Computed values

| formula | case | functional | remark | result |
|---|---|---|---|---|
| P42/nmc-phase ZrO2 whose cation sites are 12.5% Lu and whose O sites are 3.12% vacant, the vacancies compensating the dopant | no applied stress, one SQS realization with cell contents Zr28Lu4O62 | HSE06 on r2SCAN+rVV10 geometries | not checked against measurements | highest filled level relative to the polar Pca21 phase's (aligned at the anions) -0.03 eV; lowest empty level relative to the polar Pca21 phase's (aligned at the anions) 0.33 eV |
| the gas-phase dissociative ionization e⁻ + TiCl2(NMe2)2 → TiCl2(NMe2)⁺ + NMe2 + 2 e⁻ | - | PBE0-D3(BJ)//ωB97X-D3(BJ) | not checked against measurements | thermochemical threshold energy at 0 K 10.65 eV |